{"formula": "adsorbed Rh monomer on ML 1T-HfS2", "xc": "HSE06+D3(BJ)//r2SCAN+rVV10", "remark": "the same calculation in r2SCAN+rVV10 missed its lab check on metal adatoms", "ΔE_ads from the free atom (negative = exothermic) [eV]": -3.944}
{"formula": "amorphous Ga-Zn oxide (Ga:Zn = 1:1)", "case": "O atom (neighbours Ga at 1.86 Å (which has 5 O), Ga at 1.88 Å (4 O), Zn at 2.03 Å (5 O); 3.64 Å from the defect) at interstitial H (charge -1; as H on metal; nearest metals Zn at 1.6 Å, Zn at 1.8 Å, Ga at 3.1 Å, Ga at 3.2 Å and Zn at 3.3 Å)", "xc": "HSE06 ΔSCF on r2SCAN geometries", "remark": "not checked against measurements; a learned potential made the glass; usually not the lowest form at this charge; without the cell's charged background, about 0.2 eV higher per unit of positive charge", "ΔEB(O 1s) with respect to the pristine-film O average [eV]": -0.69}
{"formula": "non-crystalline In-Zn oxide of metal composition In:Zn = 1:2", "case": "O atom (bonded to 3 In and 1 Zn; 3.17 Å from the defect) at an O vacancy (charge 0; the missing O was bonded to 2 In and 2 Zn; nearest metals In at 1.5 Å, Zn at 1.9 Å, Zn at 2.4 Å, In at 2.5 Å and Zn at 2.9 Å)", "xc": "HSE06 on r2SCAN geometries", "remark": "such values missed their lab check; a learned potential made the glass; includes a lasting rearrangement of the glass", "oxygen-17 quadrupolar coupling C_Q [MHz]": -3.80}
{"formula": "wurtzite GaN", "sg": "P63mc", "case": "Cd on Ga's site next to Cd on Ga's site, charge -1, spin 1/2, about Cs symmetry, nucleus: Ga with 4 N at 1.89 to 1.95 Å, 1.89 Å from the atom with the most spin, mean of 2 alike", "xc": "PBEsol on HSE06 geometries", "CQ(⁶⁹Ga) [MHz]": 8.14, "Voronoi atomic spin population ρ [electrons]": -0.001}
{"formula": "non-crystalline Ga-Zn oxide of metal composition Ga:Zn = 5:1", "case": "Ga atom (with a share of the trapped electrons; neighbours O at 1.86, 1.87 and 1.91 Å; nearest metal Ga at 2.40 Å; 2.39 Å from the defect) at interstitial H (charge -1; as a hydroxyl; nearest metals Ga at 2.3 Å, Ga at 2.4 Å, Ga at 2.4 Å, Zn at 2.7 Å and Ga at 3.1 Å)", "xc": "LAK ΔSCF on r2SCAN geometries", "remark": "not checked against measurements; a learned potential made the glass; metals trap two of the electrons; includes a lasting rearrangement of the glass; without the cell's charged background, about 0.2 eV higher per unit of positive charge", "ΔEB(Ga 2p) with respect to the pristine-film Ga average [eV]": -0.95}
{"formula": "Ru(0001), with a quarter layer of O in hcp hollows (2×2)", "case": "C atom (in CH3; bonded to 3 H, and to Ru of the surface) of reacted Hf(MeCp)2Me(OMe) (split into C13H17HfO (on O) and CH3 (on Ru)), coverage 0.57 per nm²", "xc": "r2SCAN ΔSCF on r2SCAN+rVV10 geometries", "remark": "not checked against measurements; other products may be lower", "core-level C 1s binding-energy shift (relative to C bonded to 3 H and Hf in gaseous Hf(MeCp)2Me(OMe), after adding the adsorbate-free surface's work function) [eV]": -0.40, "initial-state part of the C 1s shift (relative to C bonded to 3 H and Hf in gaseous Hf(MeCp)2Me(OMe), after adding the adsorbate-free surface's work function) [eV]": 2.03, "final-state (screening) part of the C 1s shift (relative to C bonded to 3 H and Hf in gaseous Hf(MeCp)2Me(OMe), after adding the adsorbate-free surface's work function) [eV]": -2.43}
{"formula": "hydroxylated anatase TiO2(001) surface (4.7 terminal OH/nm²)", "case": "I atom (in I3Ti; bonded to Ti; accepting an H bond from O; one of 3 alike) of the adsorbed product of the step O-H* + TiI4 → O-TiI3* + HI, coverage 0.78 per nm²", "xc": "PBEsol ΔSCF on r2SCAN+rVV10 geometries", "remark": "not checked against measurements; the real surface's full reconstruction is left out; the product may have lower forms", "core-level I 3d5/2 binding-energy shift (relative to I bonded to Ti in gaseous titanium tetraiodide) [eV]": -1.76}
{"formula": "substitutional Ti on an Si site at the coincidence interface between tetragonal MoSi2(110) and Si-terminated cubic 3C-SiC(111)", "case": "one solute atom per 0.71 nm², matched at 4:9 surface cells, rotated by 0.1°, SiC strained by -2% and -2.3%", "xc": "PBEsol", "remark": "the same calculation in r2SCAN missed its lab check; an idealized interface, with no sites tried inside the SiC", "Rice-Wang strengthening energy per solute atom (positive = strengthening, negative = embrittling), solute remaining on the MoSi2 surface [eV]": 0.64}
{"formula": "non-crystalline In-Zn oxide of metal composition In:Zn = 2:1", "case": "O atom (bonded to 3 In and 1 Zn at 2.15 to 2.39 Å), defect-free, quenched sample 5", "xc": "HSE06 on r2SCAN geometries", "remark": "such values missed their lab check; a learned potential made the glass; the sign means little, as η is near 1", "oxygen-17 quadrupolar coupling C_Q [MHz]": -2.79}
{"formula": "rhombohedral LaAlO3", "case": "lead on the aluminum site (PbAl)", "xc": "HSE06", "remark": "this method missed its lab check", "most positive stable charge state [e]": 1, "lowest stable charge state q [e]": -1}
{"formula": "orthorhombic antipolar ZrO2 (space group No. 61, Pbca) containing aluminum on 12.5% of its cation sites and charge-balancing oxygen vacancies on 3.12% of its O sites", "case": "clamped to the polar phase's (001) plane at +2% biaxial strain, in its own lowest orientation, one quasi-random Zr28Al4O62 cell", "xc": "PBEsol", "remark": "not checked against measurements", "energy difference ΔE w.r.t. the monoclinic (m) film [meV per formula unit]": 97.7}
{"formula": "monoclinic Ga2O3", "case": "manganese on the gallium site (MnGa), octahedral Ga site, charge +1, 3 unpaired electrons, no free-carrier scattering, 1e20 defects/cm³, 300 K, relaxation-time approximation", "xc": "PBEsol (partly with r2SCAN force constants) + T-matrix and Boltzmann transport", "remark": "the same calculation in r2SCAN missed its lab check on dopants that give free carriers; the defect's scattering is probably a little low; leaves out scattering by the defect's spin or reorientation", "phonon frequency at 50% cumulative lattice thermal conductivity [THz]": 2.2, "mean free path below which phonons carry 50% of the heat [nm]": 78}